DFT results

compound, space group, case, functional, result
NbMn, Pm-3m, "(111) surface, no spin", r²SCAN, specific surface energy 3.27 J/m²
Y3CuSiSe7, P63, -, DD-r²SCANH with spin-orbit coupling, calculated band-gap energy 2.52 eV
Sr2BiScO6 (strontium bismuth scandium oxide), No. 14, -, r²SCAN, compression modulus 141 GPa
HfCoAuZn, I-4m2, (001) surface, r²SCAN, work function 3.83 eV
Cs16W7O29 (cesium tungsten oxide), No. 6, -, r²SCAN, compression modulus 19 GPa
W26C27 (tungsten carbide), No. 187, -, r²SCAN, enthalpy of formation -0.06 eV/atom
TaPd10Cu4 intermetallic, No. 71, -, r²SCAN, shear modulus μ 61 GPa; tensile modulus 164 GPa
Fe5CoGa2 intermetallic, No. 55, -, r²SCAN, net magnetic moment μ 1.78 μ_B/atom
CeMnGe, P4/nmm, -, r²SCAN, crystal density 6.77 g/cc; E_compound − E_competing phases -33 meV/atom; cohesive energy of the solid 4.34 eV/atom; D(EF) 0.32 per eV per atom
Pt8PSe7, No. 160, -, r²SCAN, crystal density 10.97 g/cc; E_compound − E_competing phases 79 meV/atom; cohesive energy of the solid 4.51 eV/atom; D(EF) 0.41 per eV per atom
Co4GeP3, No. 11, -, r²SCAN, enthalpy of formation -0.44 eV/atom
La12CoNi9Ir2Al12, No. 6, species: CH4, r²SCAN+rVV10, energy liberated on incorporation of CH4 3.41 eV per molecule; first-step CH4 uptake by mass 1.0 %